lanthanum diselenide (LaSe2) (Immm), biaxial ε∥ = +1.5%, (010) plane by r2SCAN => longest distance from La to its first shell of neighbours 3.294 Å, strain normal to the (010) plane -0.996 %